DFT results

## an N vacancy with added O near the interface of Si3N4 on Si(001), 0.3 Å into the amorphous Si3N4 from interface 1
DFT-HSE06 results
remark: one site in one model; the carrier is trapped on other atoms nearby; the defect moves or rebonds away from this site; includes a wider rearrangement of the stack; not checked against measurements
binding energy of O relative to a free O atom (positive if bound), charge state 0 before and after binding: 8.86 eV

## nitrogen vacancy with an added oxygen atom near the interface of Al2O3 deposited on GaN(0001), at a depth of 1.5 Å in GaN, measured from interface 1 between its Ga face (0001) and Al2O3
DFT-HSE06 results
remark: one site in one model; the defect moves or rebonds away from this site; includes a wider rearrangement of the stack; a lower state of another sort isn't counted; not checked against measurements
oxygen binding energy referenced to the free atom (Fermi energy at the GaN valence-band maximum, positive if favourable): 3.75 eV

## nitrogen vacancy with an added oxygen atom near the interface of Al2O3 deposited on Al0.25Ga0.75N(0001), at a depth of 1.5 Å in Al0.25Ga0.75N, measured from interface 1 between its Ga face (0001) and Al2O3
HISS results
remark: one site in one model; the defect moves or rebonds away from this site; not checked against measurements
binding energy of O relative to a free O atom (positive if bound), charge state +1 before and after binding: 7.45 eV
O binding energy Eb (free-atom reference, positive if bound, EF at Al0.25Ga0.75N midgap): 7.45 eV

## a Si dangling bond (backed by three C) with added O near the interface of SiO2 on the polar faces of 4H-SiC (model 3), 0.7 Å into the 4H-SiC from interface 1, the Si face, (0001), of 4H-SiC against SiO2
DFT-r2SCAN results
remark: one site in one model; the site was built around H, so may be tight; a lower structure may be missing; the passivant also bonds to other atoms; the defect moves or rebonds away from this site; not checked against measurements
binding energy of O relative to a free O atom (positive if bound), charge state +1 before and after binding: 3.53 eV